First-principles data

Ni in Fm-3m by WC → magnetic moment per atom 0.67 μB per atom [measured: saturation moment per atom = 0.6 μB (bulk)]